SG4 predicts that Zr4Cu (I4/mmm) (on the lattice of Zr4Ag) has a density of states within about 0.2 eV of the Fermi energy of 0.932 states/eV per atom.
HISS+SOC predicts that the calcium platinum gold phosphide Ca2PtAuP2 (P-6m2) has a calculated VBM–CBM gap of 0.00 eV.